At the PBEsol on r2SCAN+rVV10 geometries level, a freestanding (011)-oriented Hf0.5Zr0.5O2 thin film 8 cation layers thick, cut from the ferroelectric orthorhombic Pca2_1 phase (polar axis c, Hf and Zr in alternate planes, with 3 HF taken up on each face per 37 Å² cell) (remark: not checked against measurements; includes the effect of the field from its faces' net charge) shows a surface excess energy per unit area relative to the parent crystal and gaseous HF at 0 K, averaged over both sides of -0.724 J/m^2 and an energy above the monoclinic bulk (space group P21/c), with HF referenced to the free molecule at 0 K of -156.4 meV per cation.
According to PBEsol on r2SCAN+rVV10 geometries, a freestanding (111)-oriented ZrO2 thin film 5 cation layers thick, cut from the ferroelectric orthorhombic Pca2_1 phase (polar axis c, with 2 × (O replaced by 2 F) on each face per 46 Å² cell) (remark: not checked against measurements; includes the effect of the field from its faces' net charge; it may have no barrier to the lower form; only metastable) has a slab excess energy over the bulk crystal and isolated HF and H2O at 0 K, divided by the combined area of both faces of -0.063 J/m^2, an energy with respect to the bulk monoclinic (P21/c) phase and isolated HF and H2O molecules at 0 K of 34.2 meV per cation and a ΔE per O → 2 F exchange vs. the bare slab (HF in, H2O out, negative if favorable) of -1.934 eV.
At the r2SCAN on r2SCAN+rVV10 geometries level, a substrate-free ultrathin HfO2 film (polar orthorhombic Pmn21 parent phase, (101) orientation, 4 cation layers) (indexed on a 3.4 × 5.1 × 3.8 Å cell, bare, faces named by its polarization as cut) (remark: not checked against measurements; the film left that phase as it relaxed, and what it became depends on the search) shows a surface excess energy per unit area relative to the parent crystal, averaged over both sides of 1.425 J/m^2, a ΔE vs. bulk monoclinic (P21/c) of 706.0 meV per cation and a vacuum level step across the film (positive-polarization side minus negative-polarization side) of 0.00 eV.